Calculated properties

A sheet of InS (R-3m) (4 layers) was studied in rVV10, where its average electron effective mass equals 0.18 m₀.
Within DFT-LDA, CoAsO4 (No. 12) is found to have an average electron effective mass of 1.05 m₀.
Within TPSS, Ga2Al3InPAs5 (No. 8) is found to have an average electron effective mass of 0.09 m₀.
Within HSE06+D3, a sheet of PH4Br (No. 129) (3-layer stack) is found to have an average electron effective mass of 0.72 m₀.
Within DFT-LDA, Al2GaAs3 (No. 31) is found to have an average electron effective mass of 0.08 m₀.
Within r²SCAN, Al6Co6VNb4TaLi6 (No. 1) (remark: doubtful: the gap is so narrow that the bands may be inverted) is found to have an average electron effective mass of 1.86 m₀.
Within HSE, AgCoF4 (Cmmm) (remark: not the ground state; doubtful) is found to have an average electron effective mass of 6.28 m₀.
Within PBEsol+D3(BJ), AlAuS2 (No. 84) is found to have an average electron effective mass of 0.58 m₀.
Ga2SiGeO6 (P31m) was studied in mBJ, where its average electron effective mass equals 0.39 m₀.
Rb2CaSn2Se4 (C2/m) was studied in GGA-PBEsol, where its average electron effective mass equals 0.29 m₀.
Within optB88-vdW, CdMg3Te4 (Pmm2) is found to have an average electron effective mass of 0.15 m₀.
Within HISS, a sheet of Pt2Sn3S10 (No. 12) (1 layer thick) (remark: doubtful) is found to have an average electron effective mass of 0.57 m₀.
SnBa2SiS6 (No. 5) was studied in mBJ, where its average electron effective mass equals 0.83 m₀.
A sheet of CdAt2 (No. 166) (1 layer thick) was studied in r2SCAN+rVV10, where its average electron effective mass equals 0.40 m₀.
Within r²SCAN, MgSrBaS2Br2 (No. 63) (remark: doubtful) is found to have an average electron effective mass of 0.68 m₀.
Within MGGAC, Li2AgNaRb4Te4 (No. 121) is found to have an average electron effective mass of 0.30 m₀.